At the r²SCAN+rVV10 on rescaled r²SCAN geometries level, O trapped at a vacancy of V in vanadium aluminum carbide [P63/mmc] (remark: not checked against measurements) shows a base-10 logarithm of the number of vacancies per host atom needed to bind half of the oxygen atoms at 100 °C of -5.7, a base-10 logarithm of the number of vacancies per host atom needed to bind half of the oxygen atoms at 400 °C of -3.4 and a base-10 logarithm of the number of vacancies per host atom needed to bind half of the oxygen atoms at 800 °C of -2.4.
At the PBEsol on rescaled r²SCAN geometries level, O trapped at a vacancy in rhenium [P63/mmc] (remark: not checked against measurements) shows a base-10 logarithm of the number of vacancies per host atom needed to bind half of the oxygen atoms at 100 °C of -31.4, a base-10 logarithm of the number of vacancies per host atom needed to bind half of the oxygen atoms at 400 °C of -17.6 and a base-10 logarithm of the number of vacancies per host atom needed to bind half of the oxygen atoms at 800 °C of -11.2.